DFT results

compound  space group  case  theory  remark  result
Ni2Fe5  C2/m  biaxially strained by +2.4% in the (001) plane  DFT (PBE)  doubtful  strain-induced change in total energy 12.96 meV per atom
GaB12C2  R-3m  -1.2% uniaxial strain along [0001]  DFT (PBEsol)  -  strain-induced change in total energy 1.740 meV per atom; axial stress under uniaxial loading (tensile positive) -5.584 GPa
MgZnO2  P3m1  +1% biaxial strain in the (0001) plane  DFT (PBE)  -  strain-induced change in total energy 1.546 meV per atom; average in-plane stress (tensile positive) 1.919 GPa
Al2GaP2As  Imm2  +4.5% shear deformation between [001] and [100]  GFN1-xTB (tight binding)  -  strain-induced change in total energy 6.414 meV per atom; shear stress component 2.092 GPa